First-principles data

reaction [Cd(C<sub>4</sub>H<sub>5</sub>O<sub>6</sub>)(H<sub>2</sub>O)<sub>6</sub>]⁺ ⇌ [Cd(C<sub>4</sub>H<sub>4</sub>O<sub>6</sub>)(H<sub>2</sub>O)<sub>5</sub>] + H<sub>2</sub>O + H⁺ in aqueous solution, ligand, in any protonation state: L-tartrate; LC-ωPBE-D3(BJ)/SMD//B3LYP-D4 with no outer waters and a literature proton hydration energy (remark: the same calculation in ωB97M-V/SMD missed its lab check; the method's mean absolute error on like measurements is 4.1 log units); pKa value at 25 °C 0.4
aqueous deprotonation reaction [Mn(C<sub>3</sub>H<sub>3</sub>O<sub>4</sub>)(H<sub>2</sub>O)<sub>4</sub>]⁺ → [Mn(C<sub>3</sub>H<sub>2</sub>O<sub>4</sub>)(H<sub>2</sub>O)<sub>4</sub>] + H⁺, ligand, in any protonation state: malonate; ωB97M-V/C-PCM//B3LYP-D4 with no outer waters and a literature proton hydration energy (remark: the same calculation in ωB97M-V/SMD missed its lab check); pKa value at 25 °C 1.1
aqueous deprotonation reaction [Sc(C<sub>2</sub>O<sub>4</sub>)(H<sub>2</sub>O)<sub>5</sub>]⁺ → [Sc(C<sub>2</sub>O<sub>4</sub>)(OH)(H<sub>2</sub>O)<sub>4</sub>] + H⁺, ligand, in any protonation state: oxalate; ωB97M-V/C-PCM//B3LYP-D4 with no outer waters and a literature proton hydration energy (remark: the same calculation in ωB97M-V/SMD missed its lab check); pKa value at 25 °C 0.1
reaction [Pb(C<sub>2</sub>H<sub>7</sub>O<sub>7</sub>P<sub>2</sub>)(H<sub>2</sub>O)<sub>4</sub>]⁺ ⇌ [Pb(C<sub>2</sub>H<sub>6</sub>O<sub>7</sub>P<sub>2</sub>)(H<sub>2</sub>O)<sub>3</sub>] + H<sub>2</sub>O + H⁺ in aqueous solution, ligand, in any protonation state: 1-hydroxyethane-1,1-diphosphonate; PBE0-D3(BJ)/SMD//B3LYP-D4 with 12 explicit outer waters (remark: the same calculation in ωB97M-V/SMD missed its lab check; the method's mean absolute error on like measurements is 2.2 log units); pKa value at 25 °C -1.1
the aqueous equilibrium [Hf(HPO4)(H2O)6]²⁺ ⇌ [Hf(HPO4)(OH)(H2O)4]⁺ + H2O + H⁺, ligand, in any protonation state: phosphate; PBE0-D3(BJ)/SMD//B3LYP-D4 with no outer waters and a literature proton hydration energy (remark: the same calculation in ωB97M-V/SMD missed its lab check; the method's mean absolute error on like measurements is 4.1 log units); pKa value at 25 °C -3.7
the aqueous equilibrium [Hf(HPO4)(H2PO4)(OH)(H2O)3] ⇌ [Hf(HPO4)2(OH)(H2O)2]⁻ + H2O + H⁺, ligand, in any protonation state: phosphate; ωB97M-V/C-PCM//B3LYP-D4 with no outer waters and a literature proton hydration energy (remark: the same calculation in ωB97M-V/SMD missed its lab check); pKa value at 25 °C -0.1
loss of H⁺ from the neutral complex [Fe(C<sub>2</sub>H<sub>6</sub>O<sub>7</sub>P<sub>2</sub>)(H<sub>2</sub>O)<sub>4</sub>] to give [Fe(C<sub>2</sub>H<sub>5</sub>O<sub>7</sub>P<sub>2</sub>)(H<sub>2</sub>O)<sub>4</sub>]⁻ in water, ligand, in any protonation state: 1-hydroxyethane-1,1-diphosphonate; r2SCAN-D4/SMD//B3LYP-D4 with 12 explicit outer waters (remark: the same calculation in ωB97M-V/SMD missed its lab check; the method's mean absolute error on like measurements is 2.6 log units); pKa value at 25 °C 3.7
the aqueous equilibrium [Pd(C5H7O2)(H2O)2]⁺ ⇌ [Pd(C5H7O2)(OH)(H2O)] + H⁺, ligand, in any protonation state: acetylacetonate; PBE0-D3(BJ)/SMD//B3LYP-D4 with no outer waters and a literature proton hydration energy (remark: the same calculation in ωB97M-V/SMD missed its lab check; the method's mean absolute error on like measurements is 4.1 log units; a structure keeps a stray imaginary mode); pKa value at 25 °C 5.9